PBEsol gives Sn5GeSe12 [C2, no. 5] an energy of mixing from GeSe2 and SnSe2 in the Fdd2 structure of 2.947 meV/atom and a hole mass (harmonic mean over directions) of 2.044 m_e.